First-principles data

gas-phase reaction TaO(OMe)3 → TaO(OMe)2 + OMe / ωB97M(2)//PBE0-D3(BJ) (remark: not checked against measurements) / bond dissociation enthalpy at 298 K: 478.1 kJ mol⁻¹
the gas-phase reaction In(tfac) → In + tfac, tfac: trifluoroacetylacetonato / CCSD(T)//PBE0-D3(BJ) (remark: not checked against measurements; spin-orbit coupling is treated only roughly) / bond dissociation enthalpy at 298 K: 385.8 kJ mol⁻¹
gas-phase reaction Cd(OH)2 → Cd(OH) + OH / PBE0-D3(BJ) (remark: not checked against measurements) / bond dissociation enthalpy at 298 K: 327.2 kJ mol⁻¹ / reaction entropy change at 298 K, 1 bar: 143 J/(mol K)
gas-phase reaction GeH3(NHtBu) → GeH3 + NHtBu / CCSD(T)//PBE0-D3(BJ) (remark: not checked against measurements) / bond dissociation enthalpy at 298 K: 327.5 kJ mol⁻¹
gas-phase reaction Ru(tfac)3 → Ru(tfac)2 + tfac, tfac: trifluoroacetylacetonato / ωB97M(2)//PBE0-D3(BJ) (remark: not checked against measurements) / bond dissociation enthalpy at 298 K: 352.8 kJ mol⁻¹
gas-phase reaction Ag(hfac)(CO) → Ag(hfac) + CO, hfac: hexafluoroacetylacetonato / ωB97M(2)//PBE0-D3(BJ) (remark: not checked against measurements) / bond dissociation enthalpy at 298 K: 99.0 kJ mol⁻¹
gas-phase reaction GeH3Cl → GeH3 + Cl / CCSD(T)//PBE0-D3(BJ) / bond dissociation enthalpy at 298 K: 395.7 kJ mol⁻¹
gas-phase reaction Ti(C5Me5)(OMe)3 → Ti(OMe)3 + C5Me5 / ωB97M(2)//PBE0-D3(BJ) (remark: not checked against measurements) / bond dissociation enthalpy at 298 K: 310.4 kJ mol⁻¹
the gas-phase reaction Ge(dmp)2 → Ge(dmp) + dmp, dmp: 3-dimethylaminopropyl / CCSD(T)//PBE0-D3(BJ) (remark: not checked against measurements) / bond dissociation enthalpy at 298 K: 280.4 kJ mol⁻¹
the gas-phase reaction ZrF3 → ZrF2 + F / PBE0-D3(BJ) (remark: not checked against measurements; a ground state's spin is unsure) / bond dissociation enthalpy at 298 K: 657.8 kJ mol⁻¹ / reaction entropy change at 298 K, 1 bar: 136 J/(mol K)
the gas-phase reaction Mg(OH)2 → Mg(OH) + OH / ωB97M(2)//PBE0-D3(BJ) (remark: not checked against measurements) / bond dissociation enthalpy at 298 K: 438.8 kJ mol⁻¹
gas-phase reaction SiH(NMe2)3 → Si(NMe2)3 + H / r2SCAN-D4//PBE0-D3(BJ) / bond dissociation enthalpy at 298 K: 371.7 kJ mol⁻¹
gas-phase reaction GeCl2(OH)2 → GeCl2(OH) + OH / PBE0-D3(BJ) (remark: not checked against measurements) / bond dissociation enthalpy at 298 K: 400.3 kJ mol⁻¹ / reaction entropy change at 298 K, 1 bar: 162 J/(mol K)
gas-phase reaction ReCp(CO)2(SMe2) → ReCp(CO)(SMe2) + CO / ωB97M-V//PBE0-D3(BJ) (remark: not checked against measurements) / bond dissociation enthalpy at 298 K: 266.7 kJ mol⁻¹ / ΔrG (298 K, 1 bar): 217 kJ mol⁻¹ / ΔrG (500 K, 1 bar): 183 kJ mol⁻¹ / ΔrG (700 K, 1 bar): 149 kJ mol⁻¹
gas-phase reaction MoO2(acac)2 → MoO2(acac) + acac, acac: acetylacetonato / PBE0-D3(BJ) (remark: not checked against measurements) / bond dissociation enthalpy at 298 K: 296.7 kJ mol⁻¹ / reaction entropy change at 298 K, 1 bar: 218 J/(mol K)
the gas-phase reaction VEt4 → VEt3 + Et / r2SCAN-D4//PBE0-D3(BJ) / bond dissociation enthalpy at 298 K: 191.4 kJ mol⁻¹
gas-phase reaction MoH6 → MoH5 + H / ωB97M(2)//PBE0-D3(BJ) (remark: not checked against measurements) / bond dissociation enthalpy at 298 K: 263.5 kJ mol⁻¹
the gas-phase reaction TiCl3(SMe) → TiCl3 + SMe / CCSD(T)//PBE0-D3(BJ) (remark: not checked against measurements) / bond dissociation enthalpy at 298 K: 267.0 kJ mol⁻¹
gas-phase reaction Mo(CO)5(thf) → Mo(CO)4(thf) + CO, thf: tetrahydrofuran / CCSD(T)//PBE0-D3(BJ) / bond dissociation enthalpy at 298 K: 133.7 kJ mol⁻¹
the gas-phase reaction Ti(GeH3)Cl3 → TiCl3 + GeH3 / CCSD(T)//PBE0-D3(BJ) (remark: not checked against measurements) / bond dissociation enthalpy at 298 K: 169.4 kJ mol⁻¹
gas-phase reaction ReO3(OMe) → ReO3 + OMe / ωB97M-V//PBE0-D3(BJ) (remark: not checked against measurements) / bond dissociation enthalpy at 298 K: 385.1 kJ mol⁻¹ / ΔrG (298 K, 1 bar): 335 kJ mol⁻¹ / ΔrG (500 K, 1 bar): 300 kJ mol⁻¹ / ΔrG (700 K, 1 bar): 265 kJ mol⁻¹
gas-phase reaction SiF4(py) → SiF4 + pyridine, py: pyridine / CCSD(T)//PBE0-D3(BJ) (remark: not checked against measurements) / bond dissociation enthalpy at 298 K: 32.9 kJ mol⁻¹
gas-phase reaction Al(NMe2)2 → Al(NMe2) + NMe2 / ωB97M(2)//PBE0-D3(BJ) (remark: not checked against measurements) / bond dissociation enthalpy at 298 K: 193.2 kJ mol⁻¹
gas-phase reaction ZrCpF3 → ZrCpF2 + F / CCSD(T)//PBE0-D3(BJ) (remark: not checked against measurements) / bond dissociation enthalpy at 298 K: 622.7 kJ mol⁻¹
gas-phase reaction TiCp2Cl2 → TiCp2Cl + Cl / CCSD(T)//PBE0-D3(BJ) / bond dissociation enthalpy at 298 K: 318.1 kJ mol⁻¹
gas-phase reaction Ga(acnac) → Ga + acnac, acnac: 4-methylamino-3-penten-2-onato / CCSD(T)//PBE0-D3(BJ) (remark: not checked against measurements) / bond dissociation enthalpy at 298 K: 397.6 kJ mol⁻¹
gas-phase reaction ScEtCl2 → ScCl2 + Et / ωB97M-V//PBE0-D3(BJ) (remark: not checked against measurements) / bond dissociation enthalpy at 298 K: 273.8 kJ mol⁻¹ / ΔrG (298 K, 1 bar): 222 kJ mol⁻¹ / ΔrG (500 K, 1 bar): 186 kJ mol⁻¹ / ΔrG (700 K, 1 bar): 149 kJ mol⁻¹
gas-phase reaction ZnCl2(SMe2) → ZnCl2 + Me2S / r2SCAN-D4//PBE0-D3(BJ) (remark: not checked against measurements) / bond dissociation enthalpy at 298 K: 78.4 kJ mol⁻¹
gas-phase reaction Ti(NMe2)4(OMe2) → Ti(NMe2)4 + Me2O / ωB97M(2)//PBE0-D3(BJ) (remark: not checked against measurements; a ligand is only loosely held) / bond dissociation enthalpy at 298 K: 12.9 kJ mol⁻¹
gas-phase reaction ZnMe(iBu) → ZnMe + iBu / r2SCAN-D4//PBE0-D3(BJ) (remark: the same calculation in ωB97M-V missed its lab check) / bond dissociation enthalpy at 298 K: 269.1 kJ mol⁻¹
the gas-phase reaction SiH3(StBu) → SiH3 + StBu / CCSD(T)//PBE0-D3(BJ) (remark: not checked against measurements) / bond dissociation enthalpy at 298 K: 349.2 kJ mol⁻¹
gas-phase reaction CH3I → CH3 + I / r2SCAN-D4//PBE0-D3(BJ) / bond dissociation enthalpy at 298 K: 215.7 kJ mol⁻¹